With LAK, we obtain for NiCu4Al5 (space group P4/mmm) a density of states N(E) averaged over approximately E_F ± 0.2 eV of 0.196 states/eV per atom. Calculations on F1 H3 K2 Mg1 (space group No. 71) with DD-PBE0 yield a theoretical energy gap of 6.4 eV. With SCAN, we obtain for RuB (space group P-6m2) (+1% biaxial strain in the (10-10) plane) a density of states N(E) averaged over approximately E_F ± 0.2 eV of 0.246 states/eV per atom, an average Fermi velocity of 7.212 10⁵ m/s, an E_strain of 4.446 meV per atom and a mean in-plane normal stress in the tension-positive convention of 7.157 GPa. Calculations on B1 Br2 Cs1 Mg1 O3 Zn1 (space group No. 146) with mBEEF yield an electron band mass of 0.47 m_0. Calculations on Li1 Nb1 Te2 (space group No. 194) with LDA yield a lowest zone-centre optic mode frequency (negative when imaginary) of 36.84 cm^-1. With GGA-PBEsol, we obtain for Ca4 Fe1 N2 Ni1 Pt2 (space group No. 139) (under biaxial strain of -1.6% in the (001) plane) a density of states N(E) averaged over approximately E_F ± 0.2 eV of 0.366 states/eV per atom, a spin polarization around the Fermi energy of -7.87 %, a maximum atom-resolved spin moment of 1.295 Bohr magnetons, an E_strain of 4.950 meV per atom and a mean in-plane normal stress in the tension-positive convention of -2.985 GPa. With GGA-PBEsol, we obtain for Bi1 Te2 (space group No. 12) an E_f of -0.1 eV/atom. With GGA-PBEsol, we obtain for Hf2CuGa (space group Amm2) a volume of 17 Å³ per atom.